Simulation summary

Si0.5Ge0.5(100)-(2×1):H (1 H per dimer atom), reaction MoCl5 → MoCl4* + Cl* (opening one of the surface's Si-Ge bonds), 1.22 nm² cell by r2SCAN+rVV10 (remark: this method missed its lab check on barriers; a higher saddle may lie on the way; its electronic state is in doubt; one random arrangement of the alloy; other bonds change too) -> activation barrier from the adsorbed state 0.87 eV, apparent barrier (transition state vs. separated reactants) 0.03 eV
O-precovered Ru(0001) (θ = 0.25 ML, hcp hollows, 2×2 structure), reaction HfCp(NMe2)3 → Hf(NMe2)3* + C5H5* (HfCp(NMe2)3 = (cyclopentadienyl)tris(dimethylamido)hafnium), 1.01 nm² cell by rev-vdW-DF2//r2SCAN+rVV10 (remark: r2SCAN+rVV10 missed its lab check on barriers; crowded by its periodic images; from a constrained structure, not a true saddle; the adsorbed molecule has a nearly broken bond) -> activation barrier from the adsorbed state 0.71 eV
Ge(100)-(2×1):H with one H per dimer atom, reaction Ge-H* + MoOCl4 → Ge-Cl* + MoHOCl3, 1.28 nm² cell by rev-vdW-DF2//r2SCAN+rVV10 (remark: r2SCAN+rVV10 missed its lab check on barriers; an electron probably moves on adsorption) -> activation barrier from the adsorbed state 0.78 eV
a-InGaZnO4 (6.9 OH/nm²), reaction Ru(PhEt)(Et-chd) → Ru(PhEt)* + Et-chd (Ru(PhEt)(Et-chd) = (1-ethyl-1,4-cyclohexadiene)(ethylbenzene)ruthenium), 1.16 nm² cell by rev-vdW-DF2//r2SCAN+rVV10 (remark: r2SCAN+rVV10 missed its lab check on barriers; a lower path may exist; crowded by its periodic images; one patch of a glass that a learned potential made; the saddle may be that of another motion; the slab has a lower form) -> activation barrier from the adsorbed state 1.57 eV
α-cristobalite SiO2(101) with 4.9 single silanols per nm², reaction O-H* + HfCp(NMe2)3 → O-Hf(C5H5)(NMe2)2* + HNMe2 (HfCp(NMe2)3 = (cyclopentadienyl)tris(dimethylamido)hafnium), 1.63 nm² cell by optB88-vdW//r2SCAN+rVV10 (remark: r2SCAN+rVV10 missed its lab check on barriers; a lower path may exist) -> activation barrier from the adsorbed state 0.10 eV, apparent barrier (transition state vs. separated reactants) -1.19 eV
clean Ta(110) surface, reaction Ru(EtCp)2 → Ru(EtCp)* + EtCp* (Ru(EtCp)2 = bis(ethylcyclopentadienyl)ruthenium), 1.23 nm² cell by r2SCAN+rVV10 (remark: this method missed its lab check on barriers; a higher saddle may lie on the way; the adsorbed molecule has a nearly broken bond) -> activation barrier from the adsorbed state 0.82 eV
bare Mo(110), reaction C6H17N2Si* → CH2* + C5H15N2Si* at a full inhibitor layer of bis(dimethylamino)dimethylsilane (bound by SiMe2(NMe2)2 → SiC6H17N2* + ½ H2; 2.0 per nm²), 1.54 nm² cell by optB88-vdW//r2SCAN+rVV10 (remark: r2SCAN+rVV10 missed its lab check on layers' densities and losses) -> energy barrier 0.29 eV
bare TiN(100), reaction [C8H17O3P]H* + MoCl5 → [C8H17O3P]MoCl4* + HCl at a full inhibitor layer of octylphosphonic acid (bound by OctPO3H2 → PC8H18O3* + ½ H2; 5.0 per nm²), less one molecule per cell,, 1.78 nm² cell by optB88-vdW//r2SCAN+rVV10 (remark: not checked against measurements; an unconfirmed saddle; the adsorbed precursor is ionized, so this holds only at about one per cell) -> activation barrier from the adsorbed state 1.74 eV